Simulation summary

According to B3LYP-D4/C-PCM, the first intermediate in the aqueous cleavage of the Ga-As bond of Ga(OH)2(H2O)-AsH2 (a cluster model of GaAs) by acetic acid (3 further explicit waters, etchant at 1 mol/L, a path on which the metal first binds the new group; at this point: with the bond whole and a new group other than water on the metal) has a Ga–As distance to the leaving group of 2.418 Å.